Computed values

1. Y3GaO6 [Cmc21]: r2SCAN meta-GGA per-atom electron population of the occupied Y(4d) states 1.2, centroid of the occupied Y 4d PDOS (E_VBM = 0) -2.24 eV, per-atom electron population of the occupied Ga(4s) states 0.5, centroid of the occupied Ga 4s PDOS (E_VBM = 0) -5.12 eV, per-atom electron population of the occupied Ga(4p) states 0.8, centroid of the occupied Ga 4p PDOS (E_VBM = 0) -3.02 eV
2. monoclinic CaCF [C2/m]: r2SCAN meta-GGA per-atom electron population of the occupied C(2p) states 3.1, centroid of the occupied C 2p PDOS (E_VBM = 0) -1.07 eV, per-atom electron population of the occupied F(2p) states 5.8, centroid of the occupied F 2p PDOS (E_VBM = 0) -3.93 eV
3. monoclinic manganese chromium telluride MnCrTe4 [P2/m]: r2SCAN+rVV10 per-atom electron population of the occupied Te(5p) states 4.4, Te 5p-band center vs. EF (occupied states) -2.74 eV
4. monoclinic Ag2Zn6Al intermetallic [C2/c]: r2SCAN meta-GGA per-atom electron population of the occupied Ag(4d) states 9.8, Ag 4d-band center vs. EF (occupied states) -5.42 eV, per-atom electron population of the occupied Zn(3d) states 10, Zn 3d-band center vs. EF (occupied states) -7.97 eV, per-atom electron population of the occupied Al(3p) states 3.5, Al 3p-band center vs. EF (occupied states) -4.34 eV
5. monoclinic C5H5CdCl3N4 [P2_1/c]: r2SCAN+rVV10 per-atom electron population of the occupied H(1s) states 0.6, centroid of the occupied H 1s PDOS (E_VBM = 0) -6.12 eV, per-atom electron population of the occupied Cl(3p) states 5.7, centroid of the occupied Cl 3p PDOS (E_VBM = 0) -1.00 eV
6. triclinic C16H14N4NiO6S4 [P-1]: r2SCAN+rVV10 per-atom electron population of the occupied Ni(3d) states 8.8, centroid of the occupied Ni 3d PDOS (E_VBM = 0) -1.08 eV, per-atom electron population of the occupied C(2p) states 2.3, centroid of the occupied C 2p PDOS (E_VBM = 0) -6.51 eV, per-atom electron population of the occupied O(2p) states 4.6, centroid of the occupied O 2p PDOS (E_VBM = 0) -4.58 eV
7. PdAg2Au2 [P-1]: r2SCAN meta-GGA per-atom electron population of the occupied Pd(4d) states 9.5, Pd 4d-band center vs. EF (occupied states) -2.15 eV, per-atom electron population of the occupied Ag(4d) states 9.9, Ag 4d-band center vs. EF (occupied states) -4.51 eV, per-atom electron population of the occupied Au(5d) states 9.8, Au 5d-band center vs. EF (occupied states) -4.21 eV
8. In2Sn2Bi [I4/mmm]: r2SCAN+rVV10 per-atom electron population of the occupied In(5s) states 1.5, In 5s-band center vs. EF (occupied states) -4.31 eV, per-atom electron population of the occupied In(5p) states 1.6, per-atom electron population of the occupied Sn(5s) states 1.6, Sn 5s-band center vs. EF (occupied states) -6.52 eV, per-atom electron population of the occupied Sn(5p) states 2.3
9. monoclinic Ca6As2PN [P2_1/c]: r2SCAN+rVV10 per-atom electron population of the occupied As(4s) states 1.8, centroid of the occupied As 4s PDOS (E_VBM = 0) -9.36 eV, per-atom electron population of the occupied As(4p) states 4.9, centroid of the occupied As 4p PDOS (E_VBM = 0) -1.25 eV, per-atom electron population of the occupied P(3p) states 5.0, centroid of the occupied P 3p PDOS (E_VBM = 0) -1.02 eV
10. monoclinic YbK3At6 [C2]: r2SCAN+rVV10 per-atom electron population of the occupied K(3p) states 6.0, K 3p-band center vs. EF (occupied states) -12.95 eV, per-atom electron population of the occupied Yb(5d) states 1.8, Yb 5d-band center vs. EF (occupied states) -3.22 eV, per-atom electron population of the occupied Yb(4f) states 13.3, Yb 4f-band center vs. EF (occupied states) -1.36 eV
11. La3TiO6 [Cmc21]: r2SCAN+U per-atom electron population of the occupied La(5d) states 1.2, centroid of the occupied La 5d PDOS (E_VBM = 0) -5.14 eV, per-atom electron population of the occupied La(4f) states 0.2, centroid of the occupied La 4f PDOS (E_VBM = 0) -4.25 eV, per-atom electron population of the occupied Ti(3d) states 2.2, centroid of the occupied Ti 3d PDOS (E_VBM = 0) -3.59 eV
12. hexagonal Y3Ge3Si2 [P-62m]: r2SCAN meta-GGA per-atom electron population of the occupied Y(4d) states 2.2, Y 4d-band center vs. EF (occupied states) -2.92 eV, per-atom electron population of the occupied Ge(4s) states 1.4, Ge 4s-band center vs. EF (occupied states) -8.87 eV, per-atom electron population of the occupied Ge(4p) states 2.8, Ge 4p-band center vs. EF (occupied states) -3.52 eV
13. monoclinic Nb5Ru6Ga intermetallic [C2/m]: r2SCAN meta-GGA per-atom electron population of the occupied Ga(4p) states 2.3, Ga 4p-band center vs. EF (occupied states) -3.91 eV
14. monoclinic Ba2ZnGa2 intermetallic [C2/m]: r2SCAN meta-GGA per-atom electron population of the occupied Ba(5p) states 5.9, Ba 5p-band center vs. EF (occupied states) -13.95 eV, per-atom electron population of the occupied Zn(3d) states 10, Zn 3d-band center vs. EF (occupied states) -7.18 eV, per-atom electron population of the occupied Ga(4s) states 1.5, Ga 4s-band center vs. EF (occupied states) -5.86 eV
15. Rb5GdCr4O16 [P2/m]: r2SCAN meta-GGA per-atom electron population of the occupied Rb(4p) states 6.0, centroid of the occupied Rb 4p PDOS (E_VBM = 0) -8.44 eV, per-atom electron population of the occupied Gd(5d) states 1.1, centroid of the occupied Gd 5d PDOS (E_VBM = 0) -2.92 eV, per-atom electron population of the occupied Gd(4f) states 7.1, centroid of the occupied Gd 4f PDOS (E_VBM = 0) -2.77 eV
16. hexagonal CeHg2 intermetallic [P6/mmm]: r2SCAN meta-GGA per-atom electron population of the occupied Ce(5d) states 2.6, Ce 5d-band center vs. EF (occupied states) -2.20 eV, per-atom electron population of the occupied Ce(4f) states 1.2, Ce 4f-band center vs. EF (occupied states) -0.39 eV, per-atom electron population of the occupied Hg(5d) states 9.9, Hg 5d-band center vs. EF (occupied states) -7.78 eV
17. hexagonal Zr6CuBi2 intermetallic [P-62m]: r2SCAN meta-GGA per-atom electron population of the occupied Bi(6p) states 3.6, Bi 6p-band center vs. EF (occupied states) -3.46 eV
18. monoclinic barium lanthanum chromium oxide BaLaCr2O8 [C2]: r2SCAN+U per-atom electron population of the occupied Ba(5p) states 5.9, Ba 5p-band center vs. EF (occupied states) -12.68 eV, per-atom electron population of the occupied La(5d) states 1.0, La 5d-band center vs. EF (occupied states) -5.17 eV, per-atom electron population of the occupied La(4f) states 0.2, La 4f-band center vs. EF (occupied states) -4.20 eV
19. ScTiSnC [P63mc]: r2SCAN meta-GGA per-atom electron population of the occupied C(2p) states 3.4, C 2p-band center vs. EF (occupied states) -2.96 eV
20. trigonal vanadium chromium aluminum carbide VCrAlC [P-3m1]: r2SCAN meta-GGA per-atom electron population of the occupied V(3d) states 3.9, V 3d-band center vs. EF (occupied states) -2.57 eV, per-atom electron population of the occupied Cr(3d) states 5.1, Cr 3d-band center vs. EF (occupied states) -2.58 eV, per-atom electron population of the occupied Al(3p) states 2.3, Al 3p-band center vs. EF (occupied states) -3.56 eV
21. monoclinic calcium thorium plutonium phosphide Ca3Th2PuP6 [C2/m]: r2SCAN+rVV10 per-atom electron population of the occupied Th(6d) states 2.5, per-atom electron population of the occupied Th(5f) states 0.5, centroid of the occupied Th 5f PDOS (E_VBM = 0) -1.04 eV, per-atom electron population of the occupied Pu(6d) states 2.5, per-atom electron population of the occupied Pu(5f) states 5.0, centroid of the occupied Pu 5f PDOS (E_VBM = 0) -1.40 eV
22. tetragonal titanium tantalum germanide Ti4TaGe3 [I4/mcm]: r2SCAN meta-GGA per-atom electron population of the occupied Ge(4p) states 3.2, Ge 4p-band center vs. EF (occupied states) -3.29 eV
23. Ti4Ir2Pd3 [C2/m]: r2SCAN meta-GGA per-atom electron population of the occupied Ti(3d) states 2.8, Ti 3d-band center vs. EF (occupied states) -2.44 eV, per-atom electron population of the occupied Ir(5d) states 8.0, Ir 5d-band center vs. EF (occupied states) -3.36 eV, per-atom electron population of the occupied Pd(4d) states 9.2, Pd 4d-band center vs. EF (occupied states) -3.75 eV
24. orthorhombic TiNbPtAl intermetallic [Pmmm]: r2SCAN meta-GGA per-atom electron population of the occupied Ti(3d) states 2.8, Ti 3d-band center vs. EF (occupied states) -1.86 eV, per-atom electron population of the occupied Nb(4d) states 4.5, Nb 4d-band center vs. EF (occupied states) -2.08 eV, per-atom electron population of the occupied Pt(5d) states 8.9, Pt 5d-band center vs. EF (occupied states) -4.07 eV